Simulation summary

Task: estimate the r2SCAN ΔSCF on r2SCAN+rVV10 geometries result for an N atom (in a molecule with no bond to the surface; bonded to 2 H and C; accepting an H bond from O) of intact adsorbed BuNH2 on α-cristobalite SiO2(101) with 2.4 OSiMe3 and 2.4 OH per nm² (coverage 0.61 per nm²) (remark: not checked against measurements; one of several forms of this termination).
Answer: core-level N 1s binding-energy shift (relative to N bonded to 2 H and C in gaseous BuNH2) -0.63 eV, initial-state part of the N 1s shift (relative to N bonded to 2 H and C in gaseous BuNH2) 0.65 eV and final-state (screening) part of the N 1s shift (relative to N bonded to 2 H and C in gaseous BuNH2) -1.28 eV

Q: What does HSE06 ΔSCF give for an N atom (bonded to 3 Si at 1.72 to 1.73 Å; 2.8 Å from the defect's centre; 3.5 Å into the amorphous Si3N4 from the interface at the Ga face (0001) of GaN) at an N vacancy (charge +3; 5.1 Å into the amorphous Si3N4 from the interface at the Ga face (0001) of GaN) in a stack of Si3N4 on the polar faces of GaN (remark: atoms' shifts narrowly missed their lab check; one small model of the interface; includes a wider rearrangement of the stack; a lower structure may be missing)?
A: The core-level N 1s binding-energy shift (relative to the same atom without the defect) is 1.14 eV.

Q: What does HSE06 ΔSCF on r2SCAN geometries give for Hf on Al's site next to N on O's site in α-Al2O3 (space group R-3c) (charge 0, atom: N with 3 Al at 1.84 to 1.94 Å and 1 Hf at 2.01 Å, part of the defect) (remark: such values missed their lab check)?
A: The core-level N 1s binding-energy shift (relative to N on O's site at charge -1) is 0.95 eV.

Q: What does HSE06 ΔSCF on r2SCAN geometries give for an yttrium–zinc defect pair ($\mathrm{Y_{Al}}$–$\mathrm{Zn_{Al}}$) in wurtzite aluminum nitride (space group #186) (charge -1, atom: N with 2 Al at 1.82 Å, 1 Zn at 2.01 Å and 1 Y at 2.15 Å, 2.0 Å from the defect) (remark: such values missed their lab check)?
A: The core-level N 1s binding-energy shift (relative to the perfect crystal) is -1.43 eV.

Task: estimate the HSE06 ΔSCF on r2SCAN+rVV10 geometries result for an N atom (in C6H18HfN3; bonded to 2 C and Hf) of the adsorbed product of the step Hf(NMe2)3* → Hf(NMe2)2* + NMe2* (earlier: Hf(NMe2)4 dissociates at its bond to NMe2) on bare Ge(100), with buckled dimers (p(2×2)) (coverage 0.78 per nm²) (remark: not checked against measurements; the product may have lower forms; less sure, as electrons probably drifted into a level that the hole pulls down).
Answer: core-level N 1s binding-energy shift (relative to N bonded to 2 C and Hf in gaseous Hf(NMe2)4) 0.49 eV

Task: estimate the PBEsol ΔSCF on r2SCAN geometries result for Cd on Ga's site next to Sn on Ga's site in wurtzite GaN (space group P63mc) (charge 0, atom: N with 2 Ga at 1.91 Å, 1 Sn at 2.01 Å and 1 Cd at 2.21 Å, 2.0 Å from the defect) (remark: such values missed their lab check).
Answer: core-level N 1s binding-energy shift (relative to the perfect crystal) -0.21 eV

Task: estimate the PBEsol ΔSCF on r2SCAN geometries result for a germanium–nitrogen defect pair ($\mathrm{Ge_{Y}}$–$\mathrm{N_{O}}$) in cubic yttrium oxide (space group #206) (charge -2, on the Y site with 6 O at 2.28 Å, atom: N with 1 Ge at 1.86 Å and 3 Y at 2.28 to 2.36 Å, part of the defect) (remark: such values missed their lab check).
Answer: core-level N 1s binding-energy shift (relative to N on O's site at charge -1) 0.54 eV

Task: estimate the PBEsol ΔSCF on r2SCAN+rVV10 geometries result for an N atom (bonded to H, C and Si) of intact adsorbed SiH2(NHtBu)2 on clean Cu(111) (adsorbed at a surface density of 0.67 × 10¹⁴ per cm²) (remark: not checked against measurements).
Answer: core-level N 1s binding-energy shift (relative to N bonded to H, C and Si in gaseous SiH2(NHtBu)2, after adding the adsorbate-free surface's work function) -0.42 eV